Computed values

Crystal, Space group, Case, Functional, Remark, Mean electron mass [electron masses]
GaAl4As5, I-4m2, +1% uniaxial strain along [110], DFT-PBEsol, doubtful, 0.33
Pt2TiS2Se4, "Cm, No. 8", in the unit cell of ZrPt2S2Se4, rev-vdW-DF2, -, 0.44
Ga2CuPS2, "I-4m2, No. 119", -, DFT (r2SCAN), -, 0.18
AcLaBa2O4Br2, "Amm2, No. 38", -, TASK, doubtful, 0.77